La2Ag3InAl4 (P-4m2, No. 115), Zn atom occupying an Ag lattice site (Zn_Ag) (5-fold site), on 1 of 12 sublattice sites | DFT (r2SCAN) | density of states within about 0.4 eV of the Fermi level 0.412 states/eV per atom
MgCdS2 (P-4m2), (100) surface, 6.1 Å film | HISS | calculated band gap 3.65 eV